aluminum vacancy diffusion along the Σ3(111)[1-10] STGB in CsCl-structured NiAl / r2SCAN (remark: not checked against measurements) / segregation energy relative to the same defect in bulk NiAl (negative = favourable): -0.21 eV
AlMe3 adsorbed on α-cristobalite SiO2(101) with 2.4 OSiMe3 and 2.4 OH per nm², molecularly adsorbed at 0.61 per nm² / rev-vdW-DF2//r²SCAN+rVV10 (remark: not checked against measurements; distant slab atoms move, so it may depend on the cell's size; one of several forms of this termination) / adsorption energy with respect to half a free trimethylaluminium dimer: -0.32 eV
a-In–Ga–Zn–O with cation ratio In:Ga:Zn = 2:3:1, H atom (of a hydroxyl; nearest O at 1.000 and 1.75 Å; its O has Ga at 2.01 Å (which has 5 O), Zn at 2.05 Å (5 O), Ga at 2.14 Å (5 O)) at interstitial H (charge -1; as a hydroxyl; nearest metals Zn at 2.5 Å, Ga at 2.5 Å, Ga at 2.6 Å, Ga at 2.8 Å and Ga at 3.2 Å) / r2SCAN (remark: such values missed their lab check, which had only other elements; a learned potential made the glass; metals trap two of the electrons, and in HSE06 such forms are almost never as stable as charge +1) / ²H C_Q: 0.194 MHz / quadrupolar asymmetry parameter ηQ: 0.02
gas-phase reaction SeMe(OEt) → SeMe + OEt / a collision-limit estimate on ωB97M-V//PBE0-D3(BJ) (remark: not checked against measurements) / log10 k∞ (s⁻¹), upper bound, 200 °C: -4.9 / log10 k∞ (s⁻¹), upper bound, 300 °C: -0.7 / log10 k∞ (s⁻¹), upper bound, 400 °C: 2.2
Cu in Fm-3m, free-standing 1.77 nm thick (110) film, 14 atomic layers / r2SCAN / density of states at the Fermi level: 0.284 states/(eV atom)
SiH3(NEt2) adsorbed on bare Ru(0001), coverage 0.99 per nm², reacted: split into SiC4H10N (on Ru) and 3 × H (on Ru), 2 Si-H and 1 C-H bonds opened / r²SCAN+rVV10 (remark: this method missed its lab check) / adsorption energy of the reacted state relative to the gas-phase molecule (negative if exothermic): -4.51 eV
isolated slab with 4 metal-atom layers built from bulk ferroelectric Pca21 Hf0.5Zr0.5O2 in the (001) orientation, polar along c, alternating Hf/Zr cation planes, 26 Å² surface cell with 2 H2O added per face, faces named after the polarization direction as cut / HSE06 on r²SCAN+rVV10 geometries (remark: not checked against measurements; the film left that phase as it relaxed, and what it became depends on the search; sensitive to the arrangement of H) / electron potential energy in vacuum outside the positive polar surface minus that outside the negative one: 0.01 eV
shorted metal-ferroelectric-metal structure of Pca2_1 Hf0.5Zr0.5O2(001) with Hf(0001) as top and bottom electrodes, 8 cation layers, ordered alloy, hcp Hf strained to match the film, abrupt interfaces, single domain, polarization referenced to cubic fluorite / r²SCAN+rVV10 (remark: not checked against measurements; the electrode is strained by up to 5.1%) / out-of-plane zero-field polarization of the structure at the film center, relative to cubic fluorite: 59.6 μC/cm2 / electric displacement at the centre of the film: 60.7 μC/cm2 / out-of-plane strain εzz in the middle of the film (vs. bulk at the same in-plane lattice constants): -0.3 %
AlN(0001), with three F for every four top Al atoms, Cl atom (in Cl3Si; bonded to Si; Cl-Si 2.04 Å) of reacted SiCl4 (split into Cl3Si (on F) and Cl (on Al)), coverage 1.00 per nm² / PBEsol ΔSCF on r²SCAN+rVV10 geometries (remark: not checked against measurements; the slab has an unscreened polarization field; other products may be lower) / Cl 2p3/2 core-level shift with respect to Si-bound Cl in gaseous SiCl4: 0.31 eV
MoO2Cl2 adsorbed on bare C54-TiSi2(001), coverage 0.64 per nm², reacted: split into MoO2Cl (on Si and Ti) and Cl (on Ti), 1 Mo-Cl bond opened / rev-vdW-DF2 (remark: not checked against measurements; the thin slab distorts; the surface is metastable, as it has a lower form; other products may be lower) / adsorption energy of the reacted state relative to the gas-phase molecule (negative if exothermic): -5.29 eV
Al_4/α-Al2O3(0001) (clean surface), unreacted with the surface / r²SCAN+rVV10 (remark: this method missed its lab check; the flat form isn't level) / energy of the heaped or upright form less the flat-lying form: -0.46 eV
gaseous WI6, name: tungsten hexaiodide / ωB97M-V//ωB97X-D3(BJ) (remark: not checked against measurements; the neutral has a lower form) / vertical ionisation energy (VIE): 8.61 eV